| Crystal | Symmetry | Method | Mean distance from Ag to its 12 nearest neighbours [Å] |
|---|---|---|---|
| Cu2Ag3Al4 | Fmm2 | r²SCAN | 2.778 |
| Sc3AgRh2Ge3 | Amm2, #38 | r²SCAN | 2.918 |